- KRbS5 (space group Cm, No. 8): r²SCAN Voigt–Reuss–Hill shear modulus 3.65 GPa, VRH Young's modulus 9.53 GPa, VRH Poisson's ratio 0.307, polycrystalline longitudinal elastic wave velocity v_l 2.454 km/s, polycrystalline shear wave velocity 1.296 km/s
- As4MgNa2Rb2Zn3 (space group Fmm2, No. 42): GGA-PBEsol Voigt–Reuss–Hill shear modulus 15.00 GPa, VRH Young's modulus 37.60 GPa, maximum zone-centre vibrational frequency of the computational cell 298.9 cm⁻¹, mixing energy relative to RbNaMg2As2 and RbNaZn2As2 in the P4mm structure -1.094 meV atom⁻¹, VRH Poisson's ratio 0.253, polycrystalline longitudinal elastic wave velocity v_l 3.305 km/s
- Hg3Zn2Se5 (space group R3m): GGA-PBEsol Voigt–Reuss–Hill shear modulus 17.72 GPa, VRH Young's modulus 48.02 GPa, single-crystal elastic constant C11 79.63 GPa, single-crystal elastic constant C12 40.17 GPa, single-crystal elastic constant C13 39.95 GPa, single-crystal elastic constant C33 98.35 GPa
- SrZn2P2 (space group I4/mmm): MACE-MPA-0 (machine-learned potential) Voigt–Reuss–Hill shear modulus 10.82 GPa, VRH Young's modulus 30.29 GPa, single-crystal elastic constant C11 116.2 GPa, single-crystal elastic constant C12 18.48 GPa, single-crystal elastic constant C13 27.36 GPa, single-crystal elastic constant C33 80.51 GPa